formula	space group	system	method	remark	result
hafnium molybdenum nitride HfMo2N3	C2/m	-	r2SCAN	-	density of states within about 0.4 eV of the Fermi level 0.341 states/eV per atom
iridium molybdenum oxide IrMoO5	Pmma	+3.6% shear strain between [001] and [010]	r2SCAN	-	density of states within about 0.4 eV of the Fermi level 0.344 states/eV per atom; energy relative to the unstrained cell 3.041 meV/atom; shear stress 2.416 GPa
lead hafnium niobium oxide Pb2HfNbO6	P4/mmm	P4/mmm order with 67% unlike pairs	revTPSS	-	density of states within about 0.4 eV of the Fermi level 0.396 states/eV per atom
AgCuIn intermetallic	Cm	-	rev-vdW-DF2	-	density of states within about 0.4 eV of the Fermi level 0.232 states/eV per atom
SbBr4	Cmmm	on the lattice of SbI4	PBE	-	density of states within about 0.4 eV of the Fermi level 0.715 states/eV per atom
VMo4Si10	I4/mmm	-	vdW-DF-cx	-	density of states within about 0.4 eV of the Fermi level 0.201 states/eV per atom
molybdenum(IV) oxide (MoO2)	Fd-3m	-	r²SCAN+D3(BJ)	-	density of states within about 0.4 eV of the Fermi level 0.623 states/eV per atom
tungsten vanadium nitride W2VN3	Pmn2_1	-	LDA (VWN)	-	density of states within about 0.4 eV of the Fermi level 0.513 states/eV per atom
lanthanum iron aluminum oxide La3FeAl2O9	P4/mmm	-3% biaxial strain in the (001) plane	LDA	-	density of states within about 0.4 eV of the Fermi level 0.152 states/eV per atom; spin polarisation near the Fermi level -39.80 %
Ca4Mg7Zn intermetallic	Amm2	+2% biaxial strain in the (001) plane	LDA	-	density of states within about 0.4 eV of the Fermi level 0.664 states/eV per atom; mean in-plane stress, positive in tension 1.419 GPa
Nb2WSnSe8	Imm2	-	LAK	doubtful	density of states within about 0.4 eV of the Fermi level 0.529 states/eV per atom
niobium tungsten selenide NbWSe4	C2/m	+2% biaxial strain in the (100) plane	GFN1-xTB (tight binding)	-	density of states within about 0.4 eV of the Fermi level 0.653 states/eV per atom
Ni4GeSi	Pmn2_1	-	PBE	-	density of states within about 0.4 eV of the Fermi level 0.442 states/eV per atom
Ti2NbCo8Cu intermetallic	Pmm2	+2% biaxial strain in the (001) plane	r2SCAN	-	density of states within about 0.4 eV of the Fermi level 1.325 states/eV per atom; mean in-plane stress, positive in tension 6.836 GPa
CsK2 intermetallic	P6_3/mmc	-	LAK	-	density of states within about 0.4 eV of the Fermi level 0.786 states/eV per atom
MnFe2CoNi8 intermetallic	Pmm2	+1.6% biaxial strain in the (010) plane, other dimensions held	PBEsol	-	density of states within about 0.4 eV of the Fermi level 0.871 states/eV per atom; spin polarisation near the Fermi level -41.94 %; largest spin moment on one atom 3.237 μB
Se3O4	Pmmm	-	PBE+D3(BJ)	-	density of states within about 0.4 eV of the Fermi level 0.175 states/eV per atom
V2Mo2Ge3Si5	Amm2	on the lattice of Nb2Mo2Ge3Si5	PBEsol	-	density of states within about 0.4 eV of the Fermi level 0.380 states/eV per atom
lithium manganese telluride LiMn2Te4	Fd-3m	no spin	LDA	doubtful	density of states within about 0.4 eV of the Fermi level 1.687 states/eV per atom
Au10SnBi	C2	-1.6% uniaxial strain along [100]	PBE	-	density of states within about 0.4 eV of the Fermi level 0.314 states/eV per atom; energy relative to the unstrained cell 0.890 meV/atom; uniaxial stress, positive in tension -0.666 GPa
lacunar spinel V4GaS8	F-43m	+1.2% uniaxial strain along [001]	LDA	doubtful: the average over energy may be far from the value at the Fermi level itself, and can even change the other way	density of states within about 0.4 eV of the Fermi level 0.511 states/eV per atom; spin polarisation near the Fermi level -12.59 %
TiMoCN	Cm	-2.4% biaxial strain in the (001) plane	PBEsol	-	density of states within about 0.4 eV of the Fermi level 0.361 states/eV per atom; energy relative to the unstrained cell 23.02 meV/atom; mean in-plane stress, positive in tension -14.81 GPa
titanium niobium tantalum silicide TiNbTa2Si8	C222	-3.6% biaxial strain in the (010) plane	PBE	-	density of states within about 0.4 eV of the Fermi level 0.291 states/eV per atom; energy relative to the unstrained cell 59.19 meV/atom; mean in-plane stress, positive in tension -19.19 GPa
ruthenium cobalt iridium silicide Ru2CoIrSi8	R3m	-	r²SCAN+rVV10	-	density of states within about 0.4 eV of the Fermi level 0.392 states/eV per atom
Zr3Mn3Bi2 intermetallic	R32	no spin	LDA (VWN)	-	density of states within about 0.4 eV of the Fermi level 1.198 states/eV per atom
AuAg9In2 intermetallic	Cmmm	+2.4% biaxial strain in the (001) plane	optB88-vdW	-	density of states within about 0.4 eV of the Fermi level 0.299 states/eV per atom
Ta3CN2	Pmm2	-	PBEsol	-	density of states within about 0.4 eV of the Fermi level 0.233 states/eV per atom
tin silicide SnSi2	Cm	-	SCAN	doubtful	density of states within about 0.4 eV of the Fermi level 0.077 states/eV per atom
Mn2ZnS3	C2/m	Immm order	vdW-DF2	not the ground state	density of states within about 0.4 eV of the Fermi level 0.525 states/eV per atom; spin polarisation near the Fermi level -18.64 %; largest spin moment on one atom 4.130 μB
hafnium zirconium nitride HfZr7N8	C2/m	-	PBEsol	-	density of states within about 0.4 eV of the Fermi level 0.318 states/eV per atom
Fe3Mn6GeSi2	P-3m1	-	LAK	-	density of states within about 0.4 eV of the Fermi level 0.449 states/eV per atom; spin polarisation near the Fermi level 11.90 %; largest spin moment on one atom 2.949 μB
tungsten molybdenum nitride W5Mo2N7	P-6m2	at 4 GPa	r2SCAN	-	density of states within about 0.4 eV of the Fermi level 0.507 states/eV per atom